Calculated properties

crystal  symmetry  theory  remark  atomic volume [A^3/atom]
Li2RaGeTeSe3  Cm  r2SCAN  -  28.5
LaNi2Pt2Ga6  Amm2  SevenNet-0 (machine-learned potential)  -  16.6
K3NbSe2Te2  Fmm2  r2SCAN+D3(BJ)  -  35.1
Ba2Au2SnAs  P-6m2  r2SCAN  -  29.9
Zn3SSeTe  Imm2  PBEsol  -  23.0
Ti3Fe2Pd  P4/mmm  r2SCAN+rVV10  -  13.5
Ta3Mo5  Im-3m  PET-OMat-S (machine-learned potential)  -  16.6
TaVN  P3m1  r2SCAN  -  12.0
Sr2ZrTaO6  Fm-3m  r2SCAN  -  13.7
Hf5VRu4  P4/mmm  MACE-MPA-0 (machine-learned potential)  not the ground state  17.2
Mg3HgTe3Se  R3m  HSE06  -  32.2
LaMn6Sn4Ge2  P6/mmm  PBEsol  -  16.3
C14N2H6SeS  P1  rVV10  -  11.3
K2NaCuF6  Fm-3m  r2SCAN  not the ground state  13.7
NaLi2CrO4  I-42m  PBEsol  -  11.1
Hf3PtS8  P2/m  MACE-MPA-0+D3(BJ) (machine-learned potential)  -  20.6